DFT results

Calculations on hexagonal Si$_3$N$_4$ (silicon nitride) in P6$_3$/m, hexagonal (β-Si3N4-type structure, in tension along [10-10], other stresses relaxed) with r2SCAN meta-GGA yield a true tensile stress (at 1% tensile strain) of 3.48 GPa, a true tensile stress (at 2.5% tensile strain) of 8.83 GPa, a true tensile stress (at 5% tensile strain) of 17.8 GPa, a true tensile stress (at 7.5% tensile strain) of 26.8 GPa, a true tensile stress (at 10% tensile strain) of 35.4 GPa and a true tensile stress (at 12.5% tensile strain) of 43.7 GPa.
With r2SCAN meta-GGA, we obtain for Ta in Im-3m (under a constant hydrostatic pressure of 8 GPa, in tension along [111], other stresses relaxed, stress and strain counted from the hydrostatic state) (remark: past the first instability in r2SCAN) a true tensile stress (at 37.5% tensile strain) of 34.9 GPa and a true tensile stress (at 40% tensile strain) of 34.2 GPa.